Computed values

gaseous Mo(NtBu)2(OH)2, name: bis(tert-butylimido)dihydroxomolybdenum
functional: ωB97X-D3(BJ)
Hirshfeld charge on the Mo atom: 0.83 e
Hirshfeld charge on each tert-butylimido ligand: -0.20 e
Hirshfeld charge on each hydroxo ligand: -0.21 e

gaseous MoMe(CO)⁺, quintet, cation of: carbonyl(methyl)molybdenum
functional: ωB97X-D3(BJ)
Hirshfeld charge on the Mo atom: 0.83 e
Hirshfeld charge on the methyl ligand: -0.03 e
Hirshfeld charge on the carbonyl ligand: 0.20 e
Hirshfeld spin population on the Mo atom: 3.67
Hirshfeld spin population on the methyl ligand: 0.08
Hirshfeld spin population on the carbonyl ligand: 0.25

gaseous MoH5⁺, triplet, rearranged, cation of: molybdenum pentahydride
functional: ωB97X-D3(BJ)
Hirshfeld charge on the Mo atom: 0.84 e
least positive Hirshfeld charge on one H atom: -0.06 e
most positive Hirshfeld charge on one H atom: 0.06 e
Hirshfeld spin population on the Mo atom: 1.91
Hirshfeld spin population on each H atom: 0.02

gaseous Mo(PhEt)(CO)3⁻, doublet, anion of: tricarbonyl(ethylbenzene)molybdenum
functional: ωB97X-D3(BJ)
Hirshfeld charge on the Mo atom: 0.28 e
Hirshfeld charge on the ethylbenzene ligand: -0.46 e
least positive Hirshfeld charge on one carbonyl ligand: -0.28 e
most positive Hirshfeld charge on one carbonyl ligand: -0.26 e
Hirshfeld spin population on the Mo atom: 0.07
Hirshfeld spin population on the ethylbenzene ligand: 0.86

gaseous MoMeF⁺, quartet, cation of: fluoro(methyl)molybdenum
functional: ωB97X-D3(BJ)
Hirshfeld charge on the Mo atom: 1.15 e
Hirshfeld charge on the methyl ligand: 0.05 e
Hirshfeld charge on the F atom: -0.19 e
Hirshfeld spin population on the Mo atom: 2.83
Hirshfeld spin population on the methyl ligand: 0.05
Hirshfeld spin population on the F atom: 0.11

gaseous MoCl(CO)3, name: tricarbonylchloromolybdenum
functional: ωB97X-D3(BJ)
Hirshfeld charge on the Mo atom: 0.45 e
Hirshfeld charge on the Cl atom: -0.26 e
least positive Hirshfeld charge on one carbonyl ligand: -0.10 e
most positive Hirshfeld charge on one carbonyl ligand: -0.05 e
Hirshfeld spin population on the Mo atom: 0.67
Hirshfeld spin population on the Cl atom: 0.04

gaseous MoO(OMe)2⁻, doublet, anion of: dimethoxooxomolybdenum
functional: ωB97X-D3(BJ)
Hirshfeld charge on the Mo atom: 0.32 e
Hirshfeld charge on the lone O on the central Mo: -0.50 e
Hirshfeld charge on each methoxo ligand: -0.41 e
Hirshfeld spin population on the Mo atom: 0.91
Hirshfeld spin population on the lone O on the central Mo: -0.02
Hirshfeld spin population on each methoxo ligand: 0.05

gaseous Mo(CO)4(NMe3)⁻, doublet, anion of: tetracarbonyl(trimethylamine)molybdenum
functional: ωB97X-D3(BJ)
Hirshfeld charge on the Mo atom: 0.14 e
least positive Hirshfeld charge on one carbonyl ligand: -0.32 e
most positive Hirshfeld charge on one carbonyl ligand: -0.29 e
Hirshfeld charge on the trimethylamine ligand: 0.08 e
Hirshfeld spin population on the Mo atom: 0.35
lowest Hirshfeld spin population on one carbonyl ligand: -0.03

gaseous MoCpCl2⁻, triplet, anion of: dichloro(cyclopentadienyl)molybdenum
functional: ωB97X-D3(BJ)
Hirshfeld charge on the Mo atom: 0.29 e
Hirshfeld charge on the cyclopentadienyl ligand: -0.43 e
least positive Hirshfeld charge on one Cl atom: -0.44 e
most positive Hirshfeld charge on one Cl atom: -0.42 e
Hirshfeld spin population on the Mo atom: 1.59
Hirshfeld spin population on the cyclopentadienyl ligand: 0.20

gaseous Mo(O2CH)3⁺, triplet, cation of: tris(formato)molybdenum
functional: ωB97X-D3(BJ)
Hirshfeld charge on the Mo atom: 0.97 e
least positive Hirshfeld charge on one formato ligand: 0.00 e
most positive Hirshfeld charge on one formato ligand: 0.01 e
Hirshfeld spin population on the Mo atom: 1.74
Hirshfeld spin population on each formato ligand: 0.09

gaseous Mo(O)Me, name: methyloxomolybdenum
functional: ωB97X-D3(BJ)
Hirshfeld charge on the Mo atom: 0.57 e
Hirshfeld charge on the O atom: -0.37 e
Hirshfeld charge on the methyl ligand: -0.21 e
Hirshfeld spin population on the Mo atom: 2.90
Hirshfeld spin population on the O atom: 0.02
Hirshfeld spin population on the methyl ligand: 0.07

gaseous Mo(NtBu)(NH2)2, name: diamido(tert-butylimido)molybdenum
functional: ωB97X-D3(BJ)
remark: a ground state's spin is unsure
Hirshfeld charge on the Mo atom: 0.46 e
Hirshfeld charge on the tert-butylimido ligand: -0.18 e
Hirshfeld charge on each amido ligand: -0.14 e

gaseous MoCp(OH)⁻, doublet, anion of: (cyclopentadienyl)(hydroxo)molybdenum
functional: ωB97X-D3(BJ)
Hirshfeld charge on the Mo atom: 0.04 e
Hirshfeld charge on the cyclopentadienyl ligand: -0.71 e
Hirshfeld charge on the hydroxo ligand: -0.34 e
Hirshfeld spin population on the Mo atom: 0.87
Hirshfeld spin population on the cyclopentadienyl ligand: 0.13
Hirshfeld spin population on the hydroxo ligand: 0.00

gaseous Mo(CO)5, name: pentacarbonylmolybdenum
functional: ωB97X-D3(BJ)
Hirshfeld charge on the Mo atom: 0.30 e
least positive Hirshfeld charge on one carbonyl ligand: -0.12 e
most positive Hirshfeld charge on one carbonyl ligand: -0.04 e

gaseous Mo(CO)(PH3)⁻, doublet, rearranged, anion of: carbonyl(phosphine)molybdenum
functional: ωB97X-D3(BJ)
Hirshfeld charge on the Mo atom: 0.09 e
Hirshfeld spin population on the Mo atom: 1.01

gaseous MoCl4(OEt)⁺, singlet, cation of: tetrachloro(ethoxo)molybdenum
functional: ωB97X-D3(BJ)
remark: the ion is at best metastable
Hirshfeld charge on the Mo atom: 0.83 e
least positive Hirshfeld charge on one Cl atom: -0.03 e
most positive Hirshfeld charge on one Cl atom: 0.04 e
Hirshfeld charge on the ethoxo ligand: 0.18 e

gaseous MoCp(OMe)⁺, quartet, cation of: (cyclopentadienyl)(methoxo)molybdenum
functional: ωB97X-D3(BJ)
Hirshfeld charge on the Mo atom: 0.75 e
Hirshfeld charge on the cyclopentadienyl ligand: 0.28 e
Hirshfeld charge on the methoxo ligand: -0.03 e
Hirshfeld spin population on the Mo atom: 2.76
Hirshfeld spin population on the cyclopentadienyl ligand: 0.21
Hirshfeld spin population on the methoxo ligand: 0.03

gaseous MoF2(OH)⁻, triplet, anion of: difluoro(hydroxo)molybdenum
functional: ωB97X-D3(BJ)
remark: a ground state's spin is unsure
Hirshfeld charge on the Mo atom: 0.08 e
Hirshfeld charge on each F atom: -0.37 e
Hirshfeld charge on the hydroxo ligand: -0.34 e
Hirshfeld spin population on the Mo atom: 1.84
Hirshfeld spin population on each F atom: 0.06
Hirshfeld spin population on the hydroxo ligand: 0.04

gaseous Mo(PhEt)2, name: bis(ethylbenzene)molybdenum
functional: ωB97X-D3(BJ)
Hirshfeld charge on the Mo atom: 0.24 e
Hirshfeld charge on each ethylbenzene ligand: -0.12 e

gaseous Mo(CO)4(N2), name: tetracarbonyl(dinitrogen)molybdenum
functional: ωB97X-D3(BJ)
Hirshfeld charge on the Mo atom: 0.31 e
least positive Hirshfeld charge on one carbonyl ligand: -0.14 e
most positive Hirshfeld charge on one carbonyl ligand: -0.06 e
Hirshfeld charge on the dinitrogen ligand: 0.06 e

gaseous Mo(C2H4)(CO)2⁺, doublet, cation of: dicarbonyl(ethylene)molybdenum
functional: ωB97X-D3(BJ)
remark: a ground state's spin is unsure
Hirshfeld charge on the Mo atom: 0.76 e
Hirshfeld charge on the ethylene ligand: 0.12 e
Hirshfeld charge on each carbonyl ligand: 0.06 e
Hirshfeld spin population on the Mo atom: 0.85
Hirshfeld spin population on the ethylene ligand: 0.03
Hirshfeld spin population on each carbonyl ligand: 0.06

gaseous Mo(NtBu)(NH2)⁻, triplet, anion of: amido(tert-butylimido)molybdenum
functional: ωB97X-D3(BJ)
Hirshfeld charge on the Mo atom: -0.09 e
Hirshfeld charge on the tert-butylimido ligand: -0.56 e
Hirshfeld charge on the amido ligand: -0.36 e
Hirshfeld spin population on the Mo atom: 2.07
Hirshfeld spin population on the tert-butylimido ligand: -0.09
Hirshfeld spin population on the amido ligand: 0.01

gaseous MoO3, name: molybdenum trioxide
functional: ωB97X-D3(BJ)
Hirshfeld charge on the Mo atom: 1.13 e
Hirshfeld charge on each O atom: -0.38 e

gaseous MoBr5, name: molybdenum pentabromide
functional: ωB97X-D3(BJ)
Hirshfeld charge on the Mo atom: 0.52 e
least positive Hirshfeld charge on one Br atom: -0.13 e
most positive Hirshfeld charge on one Br atom: 0.01 e
Hirshfeld spin population on the Mo atom: 0.85
lowest Hirshfeld spin population on one Br atom: -0.01
highest Hirshfeld spin population on one Br atom: 0.04